Calculated properties

| crystal | space group | system | functional | remark | result |
|---|---|---|---|---|---|
| fully OH-covered Si-face 4H-SiC(0001) surface (one OH on each surface Si) | - | band of the O-H stretch of weakly hydrogen-bonded OH bonded to Si (one mode per cell) at the reacting site after the step O-H* + Hf(NMe2)4 → O-Hf(NMe2)3* + HNMe2, simulation cell of 1.0 nm² | r2SCAN+rVV10 | not checked against measurements; an idealized termination; the product may have lower forms | out-of-plane IR intensity per cell 20 km/mol |
| rutile germanium(IV) oxide | P4₂/mnm | As(Ge)-F(O) complex, charge +1, spin 1/2, about Cs symmetry, nucleus: O with 2 Ge at 1.88 to 1.89 Å and 1 As at 1.93 Å, 1.93 Å from the atom with the most spin, mean of 2 alike | HSE06 hybrid DFT | this charge is never the stable one | ¹⁷O HFC principal value A_ii (lowest in magnitude) -99.4 MHz; intermediate-magnitude principal value of the ¹⁷O hyperfine tensor -100 MHz; largest-magnitude principal value of the ¹⁷O hyperfine tensor -147 MHz; core-polarization contribution to the ¹⁷O isotropic hyperfine coupling constant 11.2 MHz |
| wurtzite gallium mononitride | P6₃mc | Sc(Ga)-Nᵢ complex, charge +2, spin 1/2, about Cs symmetry, nucleus: N with 1 N at 1.18 Å, 1 Ga at 2.04 Å and 1 Sc at 2.37 Å, part of the defect and with the most spin, mean of 2 alike | PBEsol on HSE06 geometries | - | ¹⁴N isotropic hyperfine coupling constant 8.16 MHz; dipolar hyperfine coupling T of ¹⁴N (A∥ = A_iso + 2T) 18.3 MHz; ¹⁴N nuclear quadrupole coupling constant 4.22 MHz; integrated spin magnetization in the atom's Voronoi volume 0.341 electrons |
| Ge(001)-(2×1):Cl | - | reaction BH3(g) + Cl* → BH2* + HCl(g) (exchange with a surface group; the two bonds swap partners) at a surface Sn atom next to Ge, surface supercell of 2.56 nm² | r2SCAN+rVV10 | the saddle covers only part of the step | R(B-Sn) in the transition-state geometry, new bond 2.25 Å; R(H-Cl) in the transition-state geometry, new bond 1.64 Å; d(B–H) at the TS (bond cleaved) 1.64 Å; d(Sn–Cl) at the TS (bond cleaved) 2.54 Å; minimum possible magnitude of the imaginary frequency at the saddle point 776 cm⁻¹ |
| sphalerite zinc monoselenide | - | Cl(Se)-Hᵢ complex, lowest-energy configuration for each charge state | HSE06 hybrid DFT | not checked against measurements | relaxation volume in charge state 0 5.3 Å³; lower bound over defect orientations of the formation energy change per unit tensile biaxial strain in the (001) plane, defect charge 0 -48 meV/%; (dE_f/dε_∥)_max over orientations, (001) biaxial strain, tension positive, q = 0 45 meV/%; rate of change of the formation energy with uniaxial-stress tensile strain along [110], q = 0, lowest value over orientations -24 meV/%; highest slope of formation energy vs. tensile strain among defect orientations, uniaxial stress along [110], charge 0 51 meV/% |
| intermetallic ScAl | Pm3̄m | Os solute, chemical-potential range limited by precipitation of the pure elements or by vacancies forming spontaneously, without other compounds as competing phases | PBEsol on r2SCAN geometries | the same calculation in r2SCAN missed its lab check | equilibrium E_a for Al-vacancy-assisted diffusion from the ground-state site, Sc-rich 3.29 eV; Q (V_Al mechanism, equilibrium, Al-rich, from the most stable site) 4.23 eV |
| low quartz (silicon(IV) oxide) | - | Ge(Si)-Naᵢ complex, charge 0, spin 1/2, about C1 symmetry, nucleus: Si with 4 O at 1.60 to 1.63 Å, 3.06 Å from the atom with the most spin | PBEsol on HSE06 geometries | this charge is never the stable one; the isotropic part lacks core polarization | ²⁹Si Fermi contact term 4.87 MHz; ²⁹Si dipolar hyperfine coupling T (A∥ = a_iso + 2T) -0.78 MHz |
| In dangling bond (back-bonded to two As and one O) near the Al₂O₃/In-terminated InAs(001) interface | - | in InAs, 0.5 Å from the lower cation-terminated InAs(001)/Al₂O₃ interface (no. 2) | HSE06 hybrid DFT | one site in one model; one charge is only metastable; a nearby site is lower; a lower state of another sort isn't counted; this method failed its lab check on Si and SiC | E(+1/0) − E_V, with E_V of InAs 1.07 eV; E_C − E_t (+1/0, InAs) -0.83 eV; (+1/0) charge transition level above the VBM of amorphous Al₂O₃ 2.90 eV; trap level (+1/0) below E_C of a-Al₂O₃ 2.54 eV |
| titanium disilicide (TiSi₂) | Cmcm | vacancy-assisted Au migration, on the Si site, paired with a V_Si, axes a < c < b | PBEsol on r2SCAN geometries | the same calculation in r2SCAN missed its lab check | activation energy of diffusion at a fixed vacancy concentration 1.17 eV |
| elemental silicon (Si) | Fd3̄m | beryllium replacing silicon at the Shockley partial of 30° character, Burgers vector 1/6⟨112⟩, line along ⟨110⟩, glide plane (111), core structure: glide set, with its core atoms paired along the line, one defect per 15.4 Å of line | r2SCAN meta-GGA | not checked against measurements | charge transition level ε(0/-1) at the dislocation core, relative to the bulk VBM 0.30 eV; charge transition level ε(-1/-2) at the dislocation core, relative to the bulk VBM 0.63 eV; charge transition level ε(0/-1) in the bulk, relative to the VBM 0.10 eV; charge transition level ε(-1/-2) in the bulk, relative to the VBM 0.29 eV |
| surface reaction HCN_ads → CN_ads + H_ads on single-crystal Rh(100) | - | - | rev-vdW-DF2 | - | stretched C-H bond length in the TS geometry (bond breaking) 1.50 Å; rigid-slab imaginary frequency at the first-order saddle point, given as a positive number 765 cm⁻¹; net adsorbate charge at the transition state from Bader analysis -0.60 e; ΔE_ZPE‡ for the forward reaction -0.13 eV |
| InGaZnO₄ (amorphous) | - | Ga atom (bonded to 4 O; 3.91 Å from the defect) at an O vacancy with one H 3.4 Å away (charge -1; as H on metal; the missing O was bonded to 3 In and 1 Ga; the metals nearest to the vacant site are Ga at 1.5 Å, Zn at 1.9 Å, Ga at 2.2 Å, Zn at 3.2 Å and Ga at 3.3 Å) | HSE06 on r2SCAN geometries | such values missed their lab check; a learned potential made the glass; metals trap two of the electrons, and in HSE06 such forms are almost never as stable as charge +1 | ⁷¹Ga quadrupole coupling constant (C_Q) 22.5 MHz |
| zinc-blende GeSi | F4̄3m | Cr(Si) center, ordered structure, neutral charge state, 2 unpaired electrons | HSE06 (partly with r2SCAN force constants) + T-matrix | not checked against measurements; leaves out scattering by the defect's spin or reorientation; from a small supercell, whose images affect the defect strongly; the real, disordered material conducts heat much less well | lowest phonon scattering resonance frequency (sharp or broad) from phase-shift analysis 2.1 THz |
| Si (Fd-3m) with Cd on 1.56% of the Si sites (7.7×10²⁰ cm⁻³) | - | periodic array of neutral dopants, at the undoped r2SCAN lattice, no spin-orbit coupling | TASK on r2SCAN geometries | not checked against measurements; its carriers are neither clearly free nor bound; the valence band edge is ill-defined | calculated minority-spin in-gap impurity band centroid above the valence band edge 0.28 eV; calculated bottom of the in-gap minority-spin impurity band, measured from the valence band maximum 0.10 eV; calculated upper edge of the minority-spin impurity band in the gap, measured from the valence band maximum 0.54 eV; filling fraction of the minority-spin dopant-induced band in the bandgap 18 %; Cd-projected weight of the in-gap impurity band (minority spin) 18 %; in-gap IB weight on the NN atoms of Cd (minority spin, ↓) 29 % |
| gaseous AlCl(OH)2 | - | name: chlorodihydroxoaluminium | binary-encounter-Bethe (BEB) theory on G0W0 levels//ωB97X-D3(BJ) | not checked against measurements | 200 eV total electron ionisation (EI) cross-section 7.71 Å²; 500 eV total electron ionisation (EI) cross-section 4.61 Å²; 1000 eV total electron ionisation (EI) cross-section 2.81 Å² |
| amorphous In-Ga-O with In:Ga = 1:5 | - | Ga atom (neighbours O at 1.88, 1.92, 1.93 and 1.94 Å; H at 1.69 Å; nearest metal Ga at 2.80 Å; 1.69 Å from the defect) at an O vacancy holding one H (charge +1; as H on metal; the missing O was bonded to 4 Ga; nearest metals Ga at 1.9 Å, Ga at 2.1 Å, Ga at 2.5 Å, Ga at 2.7 Å and Ga at 3.0 Å) | r2SCAN meta-GGA | such values missed their lab check; a learned potential made the glass; the structure isn't a minimum in HSE06; includes a lasting rearrangement of the glass | ⁷¹Ga quadrupole coupling constant (C_Q) 19.9 MHz; EFG tensor asymmetry 0.23 |
| gaseous Mg(OH)(acac) | - | name: (acetylacetonato)(hydroxo)magnesium | ωB97M-V//ωB97X-D3(BJ) | - | C 2p weight in the hole orbital created by vertical ionization 61 %; O 2p weight in the hole orbital created by vertical ionization 33 %; root-mean-square radius of the orbital emptied on vertical ionisation 1.7 Å |
| h-boron nitride | - | V(B) center, overall spin moment 1 μB when the defect charge is -2, 0 μB when it is -3, metastable arrangement when it is -3 | r2SCAN meta-GGA | an unsure charge correction; such values missed their lab check | photoluminescence linewidth at 0 K for recombination of a valence-band hole with the defect in charge state -3 0.45 eV |
| reaction Co(tmeda)Cl2(g) + CH3OH(g) → Co(s) + CH3N(CH3)CHCHN(CH3)CH3(g) + HCHO(g) + H2(g) + 2 HCl(g) | - | tmeda: tetramethylethylenediamine | ωB97M(2) with measured sublimation enthalpies | the same calculation in ωB97M-V missed its lab check | 298 K reaction enthalpy 3.60 eV |
| free-standing (211) slab of antipolar orthorhombic (Pbca) Hf₀.₅Zr₀.₅O₂ with 5 cation layers | - | 4 NH-for-O substitution(s) per 90 Å² surface cell on each side, layer-by-layer Hf/Zr ordering, indices of the 10.0 × 5.2 × 5.1 Å bulk cell | one-shot HSE06 on r2SCAN+rVV10 orbitals and geometries | not checked against measurements; sensitive to the arrangement of H; the k-mesh can miss a band edge | EA (bulk band edge, higher-vacuum-level surface) 1.64 eV; EA (bulk band edge, lower-vacuum-level surface) 1.60 eV |
| the reaction Al(CH3CH(CH2)CH3)(CH2CHCH2)* → Al(CH3CH(CH2)CH3)* + CH2CHCH2* on Al-terminated Ni2Al3(10-11) | - | - | harmonic transition-state theory on RPBE//rev-vdW-DF2 | the saddle has no imaginary mode on a rigid slab; the barrier may be too low, as DFT didn't follow the whole path | log10 of the forward rate constant in s⁻¹ at 200 °C 11.9; log10 of the forward rate constant in s⁻¹ at 300 °C 12.0; log10 of the forward rate constant in s⁻¹ at 400 °C 12.0; 300 °C reverse rate constant per site at unit coverages, log10(k/s⁻¹) 5.4 |
| bixbyite In2O3 | Ia-3 | N on O's site next to N on O's site, charge +2, spin 1, about C2 symmetry, nucleus: N with 1 N at 1.29 Å and 3 In at 2.25 to 2.47 Å, part of the defect and with the most spin, mean of 2 alike | HSE06 hybrid DFT | - | ¹⁴N isotropic hyperfine coupling constant 11.9 MHz; dipolar hyperfine coupling T of ¹⁴N (A∥ = A_iso + 2T) -11.2 MHz; ¹⁴N nuclear quadrupole coupling constant 0.79 MHz; asymmetry parameter of the electric-field-gradient (EFG) tensor 0.01; integrated spin magnetization in the atom's Voronoi volume 0.836 electrons; s-projected spin magnetization within the atom's PAW sphere 0.018 electrons |
| reaction Cu(dmap)2(g) + [AlI3]2(g) + 3 H2(g) → CuAl2(s) + Hdmap(g) + CH3N(CH3)CH2C(CH3)O(g) + 6 HI(g) | - | Hdmap: 1-dimethylamino-2-propanol, dmap: 1-dimethylamino-2-propoxide | ωB97M(2) with measured sublimation enthalpies and rev-vdW-DF2's formation energy of the solid | the same calculation in ωB97M-V missed its lab check | 298 K reaction enthalpy 5.91 eV |
| titanium diffusion along the (112̄3)[11̄00] symmetric tilt grain boundary in hexagonal close-packed ruthenium | - | - | DFT (PBEsol) | the same calculation in r2SCAN missed its lab check; may depend on the cell's width | Ti interstitial(cy) migration barrier along [112̄2̄] 0.95 eV |
| amorphous In-Zn-O with In:Zn = 5:1 | - | In atom (bonded to 6 O at 2.08 to 2.53 Å), non-defective cell, melt-quench realization 6 | LAK on r2SCAN geometries | such values missed their lab check, which had only other elements; a learned potential made the glass | quadrupole coupling constant C_Q of ¹¹⁵In 330 MHz |
| interstitial O near the Ge(001)/HfO₂ interface | - | 7.2 Å into the Ge from interface 2, the lower (001) face of Ge against HfO2, bonded to 2 Ge at charge 0 | HSE06 hybrid DFT | one site in one model | net spin magnetic moment in charge state 0 0.00 μ_B; length of the shortest bond formed by the O atom, with Ge, charge state 0 1.769 Å; IAO partial charge on O (charge state 0) -0.83 e |
| wurtzite GaN with 16.7% Mg and 16.7% Sn on the cation sublattice | - | stress-free, Ga₃₂Mg₈Sn₈N₄₈ SQS supercell, one configuration | r2SCAN meta-GGA | not checked against measurements | kt² 3.2 % |
| alpha-gallium sesquioxide | R3̄c | Pdᵢ center | HSE06 hybrid DFT | a lower state may be missing; less sure for a partly filled d or f shell; the host's gap may be too narrow; the guest may have taken a host atom's site; this method missed its lab check | (4+/3+) transition level above the valence band 1.62 eV; (4+/3+) transition level below the conduction band 3.02 eV |
| amorphous In-Ga-Zn-O (In:Ga:Zn = 3:1:1) | - | O atom (bonded to 3 In and 1 Zn; 2.51 Å from the defect) at an O vacancy with one H 2.2 Å away (charge -1; as H on metal; the missing O was bonded to 4 In; the metals nearest to the vacant site are In at 1.8 Å, In at 2.0 Å, In at 2.4 Å, In at 2.6 Å and In at 3.7 Å) | r2SCAN meta-GGA | such values missed their lab check; a learned potential made the glass; it may ionize in a larger cell; metals trap two of the electrons, and in HSE06 such forms are almost never as stable as charge +1 | ¹⁷O quadrupolar coupling constant C_Q 2.50 MHz; EFG tensor asymmetry 0.29 |
| sigma-9 (221)[11̄0] symmetric tilt grain boundary in bcc Mo containing Cr | - | one segregated atom for every 0.89 nm² of boundary | r2SCAN meta-GGA | not checked against measurements | segregation energy to the free surface, referenced to a substitutional solute in bulk Mo, most favourable site on either fracture surface (negative favours segregation) -0.78 eV |
| yttrium platinum germanide (YPtGe₂) | Immm | r2SCAN-relaxed structure, a < b < c | r2SCAN + Boltzmann transport with a constant mean free path | not checked against measurements | orbital magnetoresistance with the field perpendicular to the current (three-axis average, field × mean free path = 100 T nm) 3.1 %; orbital magnetoresistance with the field perpendicular to the current (three-axis average, field × mean free path = 1000 T nm) 69 %; orbital magnetoresistance with field parallel to current (average of three axes, B times mean free path = 100 T nm) 1.5 %; orbital magnetoresistance with field parallel to current (average of three axes, B times mean free path = 1000 T nm) 25 % |
| SiMe3Cl adsorbed on AlN(10-10), with one F on each top Al and one H on each top N | - | intact molecule, surface coverage 1.08 nm^-2 | rev-vdW-DF2//r2SCAN+rVV10 | not checked against measurements | ΔE_ads (negative means binding) -0.50 eV |